Computed values

We ran r²SCAN on substitutional V on the Ir site in amorphous Ir45Ta55 (mean across local environments, one per site) (remark: this method missed its lab check; a learned potential made the glass; some hops end in hardly any well; only 2 sites gave a value; sites were chosen for an easy hop of the host's atom) and found that its difference in vacancy-mediated diffusion activation energy from Ir self-diffusion, taken as barrier difference less vacancy binding energy is 0.07 eV.